formula & system & functional & remark & ΔE_seg (reference: same defect in bulk MoSi2, negative = segregation favored) [eV] \\
\hline
diffusion of the interstitial O along the coincidence interface of tetragonal MoSi2(110) with Si-terminated 3C-SiC(111) & matched at 4:9 surface cells, rotated by 0.1°, SiC strained by -2% and -2.3% & PBEsol & the same calculation in r2SCAN missed its lab check; an idealized interface & -4.03 \\